Calculated properties

| Compound | Space group | Case | Method | Average surface stress (fxx + fyy)/2 (positive in tension) [N/m] |
|---|---|---|---|---|
| Ba2O | P4/nmm | (100)-oriented surface, half a plane of Ba2O termination above Ba2O | r2SCAN+rVV10 | 0.6 |